r²SCAN run on magnesium substituting for gallium together with added hydrogen near the amorphous HfO2/amorphous InGa3Zn2O8 interface, 2.9 Å into the amorphous InGa3Zn2O8 from interface 1 (remark: one site in one model; not checked against measurements) finished: passivation reaction energy (negative if exothermic) exchanging atoms with H2 molecules (Fermi level at mid-gap of amorphous InGa3Zn2O8) = -2.21 eV
HSE run on an O vacancy with added 2 H near the interface of amorphous SiO2 on amorphous InGaZnO4, 6.4 Å into the amorphous InGaZnO4 from interface 1 (remark: one site in one model; a nearby site is lower; a lower state of another sort isn't counted; a lower structure may be missing; the passivant doesn't stay bonded at the defect; includes a wider rearrangement of the stack; an unsure charge correction; its depth differs with its charge; not checked against measurements) finished: passivation reaction energy (negative if exothermic) exchanging atoms with H2 molecules (Fermi level at mid-gap of amorphous InGaZnO4) = -4.14 eV
r²SCAN run on complex of one oxygen vacancy and 2 hydrogen atoms near the a-HfO2/a-In3GaZn2O8 interface, 0.1 Å into the amorphous HfO2 from interface 1 (remark: one site in one model; a lower structure may be missing; the passivant doesn't stay bonded at the defect; a nearby site is lower; a lower state of another sort isn't counted; not checked against measurements) finished: passivation reaction energy (negative if exothermic) exchanging atoms with H2 molecules (Fermi level at mid-gap of amorphous In3GaZn2O8) = -1.87 eV
HISS run on complex of one oxygen vacancy and 2 hydrogen atoms near the a-HfO2/a-InGaZn4O7 interface, 1.8 Å into the amorphous InGaZn4O7 from interface 1 (remark: one site in one model; a lower structure may be missing; the passivant doesn't stay bonded at the defect; not checked against measurements) finished: passivation reaction energy (negative if exothermic) exchanging atoms with H2 molecules (Fermi level at mid-gap of amorphous InGaZn4O7) = -3.84 eV
HSE run on Hf on Ga's site with added H near the interface of amorphous HfO2 on amorphous InGaZnO4, 2.9 Å into the amorphous InGaZnO4 from interface 1 (remark: one site in one model; not checked against measurements) finished: passivation reaction energy (negative if exothermic) exchanging atoms with H2 molecules (Fermi level at mid-gap of amorphous InGaZnO4) = -1.76 eV
HISS run on O dangling bond (backed by three Hf) with added H near the interface of amorphous HfO2 on monolayer MoS2, 2.0 Å into the amorphous HfO2 from interface 1 (remark: one site in one model; a lower structure may be missing; not checked against measurements) finished: passivation reaction energy (negative if exothermic) exchanging atoms with H2 molecules (Fermi level at mid-gap of monolayer MoS2) = -1.80 eV
r²SCAN run on dangling bond on twofold Si-coordinated N with H added near the Si3N4/Si(001) interface, 4.4 Å into the amorphous Si3N4 from interface 1 (remark: one site in one model; a lower structure may be missing; not checked against measurements) finished: passivation reaction energy (negative if exothermic) exchanging atoms with H2 molecules (Fermi level at mid-gap of Si) = -1.50 eV
r²SCAN run on germanium substituting for zinc together with added hydrogen near the amorphous Al2O3/amorphous InGaZn4O7 interface, 2.3 Å into the amorphous InGaZn4O7 from interface 1 (remark: one site in one model; its depth differs with its charge; not checked against measurements) finished: passivation reaction energy (negative if exothermic) exchanging atoms with H2 molecules (Fermi level at mid-gap of amorphous InGaZn4O7) = -0.33 eV
HISS run on Si dangling bond (backed by two O and one Si) with added H near the interface of SiO2 on Si(110), 1.4 Å into the amorphous SiO2 from interface 1 (remark: one site in one model; a lower structure may be missing; the same calculation in HSE06 missed its lab check) finished: passivation reaction energy (negative if exothermic) exchanging atoms with H2 molecules (Fermi level at mid-gap of Si) = -1.56 eV
HISS run on complex of one oxygen vacancy and 2 hydrogen atoms near the a-Al2O3/a-InGa3Zn2O8 interface, 5.2 Å into the amorphous Al2O3 from interface 1 (remark: one site in one model; a lower structure may be missing; the passivant doesn't stay bonded at the defect; not checked against measurements) finished: passivation reaction energy (negative if exothermic) exchanging atoms with H2 molecules (Fermi level at mid-gap of amorphous InGa3Zn2O8) = -3.43 eV
HSE run on V_O + H near the interface of a-Al2O3 on a-InGaZnO4, 6.6 Å into the amorphous InGaZnO4 from interface 2 (remark: one site in one model; a lower structure may be missing; the passivant doesn't stay bonded at the defect; includes a wider rearrangement of the stack; not checked against measurements) finished: passivation reaction energy (negative if exothermic) exchanging atoms with H2 molecules (Fermi level at mid-gap of amorphous InGaZnO4) = -1.99 eV
HISS run on an O vacancy with added 2 H near the interface of amorphous HfO2 on amorphous In2O3, 6.5 Å into the amorphous In2O3 from interface 1 (remark: one site in one model; a lower structure may be missing; the passivant doesn't stay bonded at the defect; a nearby site is lower; a lower state of another sort isn't counted; includes a wider rearrangement of the stack; an unsure charge correction; not checked against measurements) finished: passivation reaction energy (negative if exothermic) exchanging atoms with H2 molecules (Fermi level at mid-gap of amorphous In2O3) = -5.68 eV
r²SCAN run on extra H atom at the dangling bond of a C atom bound to three Si atoms near the interface in model 3 of SiO2 on the (0001) and (000-1) faces of 4H-SiC, 0.9 Å into the 4H-SiC from interface 2, the C face, (000-1), of 4H-SiC against SiO2 (remark: one site in one model; a lower structure may be missing; the same calculation in HSE06 missed its lab check) finished: passivation reaction energy (negative if exothermic) exchanging atoms with H2 molecules (Fermi level at mid-gap of 4H-SiC) = -2.07 eV
r²SCAN run on Ge on In's site with added H near the interface of amorphous Al2O3 on amorphous In3GaZn2O8, 2.3 Å into the amorphous In3GaZn2O8 from interface 1 (remark: one site in one model; not checked against measurements) finished: passivation reaction energy (negative if exothermic) exchanging atoms with H2 molecules (Fermi level at mid-gap of amorphous In3GaZn2O8) = -1.88 eV
r²SCAN run on complex of one oxygen vacancy and one added hydrogen atom near the boundary between an amorphous Al2O3 film and bixbyite-phase In2O3(001), 0.1 Å into the amorphous Al2O3 from interface 1 (remark: one site in one model; a nearby site is lower; a lower state of another sort isn't counted; a lower structure may be missing; the passivant doesn't stay bonded at the defect; not checked against measurements) finished: passivation reaction energy (negative if exothermic) exchanging atoms with H2 molecules (Fermi level at mid-gap of bixbyite In2O3) = -1.26 eV